Computed values

[PBEsol ΔSCF on r²SCAN+rVV10 geometries] hydroxylated (-111) surface of monoclinic HfO2 with 2.3 terminal and 2.3 bridging OH groups per nm², surface Hf atom (bonded to 6 O, and to O of the adsorbate; 1.6 Å below the adsorbate-free surface's top heavy atom) beside intact adsorbed SiMe3(OMe), surface concentration Γ = 0.76 nm⁻² (remark: its lab check passed, but had no case like this; its calibration, in a metal, may not carry over; at best metastable, as a reacted form is lower; less sure for a transition metal in a compound): binding energy Eb of the hafnium 4f7/2 level with respect to the vacuum level of the surface without adsorbates (calibrated to one measured line) = 21.23 eV